tetragonal Cs2Rb2OAt2 (space group I4/mmm, no. 139) by PBEsol (remark: doubtful) => ε(0) 7.7
monoclinic Li3H3I2ClBr3 (space group Cm, no. 8), (001)-plane biaxial strain: +1% by PBEsol => ε(0) 6.3
HfZr2O6 (space group P-31m) by r²SCAN => ε(0) 34.9
tetragonal Sr2Ca2SbBiO (space group I4mm, no. 107), ε_[001] = +2%, uniaxial by r²SCAN (remark: doubtful: two programs disagree under PBEsol) => ε(0) 20.3
monoclinic Hf2ZrS6 (space group Cm, no. 8), uniaxial strain ∥ [100]: +2%, transverse dimensions constant by PBEsol (remark: doubtful) => ε(0) 38.1
monoclinic ScVO4 (space group P2/c, no. 13), ε_[010] = -0.8%, uniaxial by r²SCAN (remark: doubtful: two programs disagree under PBEsol) => ε(0) 40.9
monoclinic Al2Te3 (space group Cm, no. 8) by r²SCAN => ε(0) 9.2
tetragonal ordered Sr0.5Ca0.5TiN2 (space group P4mm, no. 99) by PBEsol (remark: doubtful) => ε(0) 38.7
LaY3Pd4O10 (space group Pm), +2.4% biaxial strain in the (001) plane by r²SCAN => ε(0) 19.1
tetragonal AgZn2GaS4 (space group I-42m, no. 121) by r²SCAN+D4 => ε(0) 8.7
R-Nb2O5 (space group C2/m), -2% uniaxial strain along [010] by PBEsol => ε(0) 21.4; vs experiment: unstrained Nb2O5 (amorphous): static permittivity 41.4 (ac value)
trigonal CsGaPH (space group P3m1, no. 156) by LDA => ε(0) 11.4